First-principles data

tristrontium uranate (Sr3UO6) (P21/c) (temperature: 600) was studied in Boltzmann equation in r²SCAN+U, where its mean fractional linewidth ⟨Γ/ω⟩ at T = 600 K from the r2SCAN+U phonon Boltzmann equation equals 14.6 %.